{"compound": "Ag5AsInO6", "space_group": "P312", "system": "+1.5% biaxial strain parallel to (0001), zero out-of-plane strain", "method": "PBEsol", "mean nearest-neighbour distance [Å]": 2.068, "shortest center-to-vertex distance in the In coordination polyhedron [Å]": 2.205, "maximum distance from In to its first-shell neighbors [Å]": 2.205}
{"compound": "CdMg2O6Zn3", "space_group": "Cm", "method": "PBE", "remark": "doubtful: it includes the strain energy of another functional's geometry", "formation energy from the elements [eV atom⁻¹]": -1.77}